Calculated properties

formula; case; method; WF [eV]
La₆In₂Sb; (101̄0) surface slab, about 8 Å thick (on the ordered crystal's own axes); PBEsol+SOC; 3.16